With r2SCAN+rVV10, we obtain for a single Sb adatom on clean NiSi(010) (Pnma setting with b as the shortest axis) (remark: probably depends on the cell's size; the thin slab distorts; the surface is metastable, as it has a lower form) a distance to the nearest Si atom (at the easiest hop's saddle) of 2.54 Å, a height above the clean surface's outermost atom (at the easiest hop's saddle) of 1.95 Å, a Bader charge (at the easiest hop's saddle) of -0.04 e and a magnitude of its Hirshfeld spin moment (at the easiest hop's saddle) of 0.00 μB.